First-principles data

| crystal | space group | case | theory | result |
|---|---|---|---|---|
| BiSb3SeTe5 | Cm | -1.5% (100) biaxial strain | SevenNet-0+D3(BJ) (machine-learned potential) | energy relative to the unstrained cell 2.304 meV/atom; mean in-plane stress, positive in tension -0.792 GPa |
| manganese cobalt boride MnCoB8 | P2/m | -1.5% (001) biaxial strain | SevenNet-l3i5 (machine-learned potential) | energy relative to the unstrained cell 4.379 meV/atom; mean in-plane stress, positive in tension -6.392 GPa |
| Hf5CN4 | R-3m | +1% (0001) biaxial strain | PET-OMAD-S (machine-learned potential) | energy relative to the unstrained cell 3.333 meV/atom; mean in-plane stress, positive in tension 4.519 GPa |
| indium gallium nitride In2GaN3 | P3m1 | under +1.5% shear between [1-100] and [0001] | DFT (LDA) | energy relative to the unstrained cell 0.554 meV/atom; shear stress 0.841 GPa |
| Al2TlCAs | P4mm | under biaxial strain of +3% in the (001) plane, other dimensions fixed | DFT (PBEsol) | energy relative to the unstrained cell 17.21 meV/atom; mean in-plane stress, positive in tension 4.362 GPa |
| Mg3ZnO4 | Pm-3m | +1% uniaxial strain along [110], other dimensions held | rigid-ion Morse (force field) | energy relative to the unstrained cell 0.908 meV/atom; uniaxial stress, positive in tension 3.039 GPa |
| Ga4As3P | Cm | -3% (001) biaxial strain | GFN1-xTB (tight binding) | energy relative to the unstrained cell 14.94 meV/atom; mean in-plane stress, positive in tension -3.561 GPa |
| scandium indium aluminum oxide ScIn2AlO6 | Cm | -1% uniaxial strain parallel to [100] | DFT (PBE) | energy relative to the unstrained cell 0.450 meV/atom; uniaxial stress, positive in tension -0.914 GPa |